Computed values

When the orthorhombic K2Se3(110)/rhombohedral NaLuS2(0001) interface is calculated with r2SCAN+rVV10, the ideal work of separation is 0.523 J m-2, the shortest distance across the interface is 2.80 Å and the interface dipole (ID) is 1.01 eV. We ran r2SCAN+rVV10 on the trigonal SrZn2P2(10-11)/cubic GaAs(100) interface, coincidence cell 3 and found that its ideal work of separation is 0.799 J m-2, its shortest distance across the interface is 2.39 Å and its interface dipole (ID) is -1.05 eV. When the hexagonal Mg(0001)/tetragonal Ni2B(110) interface is calculated with r2SCAN+rVV10, the ideal work of separation is 3.02 J m-2, the shortest distance across the interface is 2.42 Å and the ΔΦ (film relative to the substrate) is -0.890 eV. We ran r2SCAN+rVV10 on R-3m Al4C3(0001) on P-3m1 Ge2Sb2Te5(0001) and found that its ideal work of separation is 0.394 J m-2, its shortest distance across the interface is 3.20 Å and its interface dipole (ID) is -0.698 eV. When the hexagonal YGa2(11-20)/orthorhombic BaCl2(001) interface is calculated with r2SCAN+rVV10 (remark: this method failed a lab check: work of separation), the ideal work of separation is 0.596 J m-2. When the cubic TaIr3(100)/cubic YSe(100) interface is calculated with r2SCAN+rVV10, the ideal work of separation is 3.28 J m-2, the shortest distance across the interface is 2.57 Å and the ΔΦ (film relative to the substrate) is 2.33 eV. When Fd-3m YRh2(100) on Pnma Ba3GeO(010) is calculated with r2SCAN+rVV10 (remark: this method failed a lab check: work of separation), the ideal work of separation is 1.79 J m-2. When the β-DyH2(111)/rhombohedral CaCO3(10-14) interface is calculated with r2SCAN+rVV10 (remark: this method failed a lab check: work of separation), the ideal work of separation is 0.739 J m-2.